With HSE06 on r2SCAN geometries, we obtain for an In atom (bonded to 5 O; to 6 O without the defect; 2.23 Å from the defect) at an O vacancy (charge +2; the missing O was bonded to 2 In and 1 Zn; nearest metals In at 2.2 Å, Ga at 2.4 Å, Zn at 2.7 Å, Ga at 3.0 Å and In at 3.0 Å) in InGaZnO4 (amorphous) (remark: such values missed their lab check, which had only other elements; a learned potential made the glass) a quadrupole coupling C_Q of ¹¹⁵In of -217 MHz.